r²SCAN+U+rVV10 run on V₂W₂O₁₁ (C2/m) finished: calculated min. direct gap = 1.82 eV
HSE06 run on Ca4GdO4N (I4/m) finished: calculated energy gap = 2.39 eV
the study of doping limits (r²SCAN+rVV10, against HSE06's band edges) run on Hg₂CdZnTe₄ (I4̄) finished: E_pin(p-type) − E_VBM = -0.29 eV, n-type doping limit below the conduction band minimum = -0.11 eV
r²SCANh run on Ti₁₅WO₃₂ (Fmmm), spin-unpolarized finished: calculated energy gap = 0.50 eV
r²SCAN+rVV10 run on La₂Au₂In (P4/mbm), (201) surface plane finished: surface energy = 1.03 J m⁻²
r²SCAN+rVV10 run on LiBiIn₄Al₄F₃₀ (P1̄) finished: bulk elastic modulus = 38 GPa
r²SCAN+U run on GeWO₄ (Cmmm) finished: magnetic moment = 0.00 Bohr magnetons per atom
r2SCAN run on Gd8Si4O19 (P21), neutral Si vacancy, Si-rich finished: energy of formation = -0.21 eV
HSEsol run on PbCu₁₆Be₇Ge₇SiTe₃₂ (P1) finished: calculated energy gap = 0.80 eV
r2SCAN run on Nb12InPbSi4C6 (P-6) finished: enthalpy of formation = -0.53 eV/atom
r²SCAN+rVV10 run on Al2SbAs (P-4m2) finished: cell volume per atom = 25.8 A^3/atom
HSE06 run on Mg₂NiW₂TeO₁₂ (P2/c) finished: cell volume per atom = 10.9 A^3/atom